When Ag4CaPd2 (#139) is calculated with r2SCAN+SOC, the cell volume per atom is 18 Å^3/atom.
We ran PET-MAD-S 1.6+D3(BJ) (machine-learned potential) on H6O2ICl (R3m) (-3% biaxial strain in the (0001) plane) and found that its cell volume per atom is 14 Å^3/atom.
When Ag2AlCu (#123) is calculated with PBEsol, the cell volume per atom is 15 Å^3/atom.
When AlRhRuTi (#99) is calculated with vdW-DF-cx, the cell volume per atom is 14 Å^3/atom.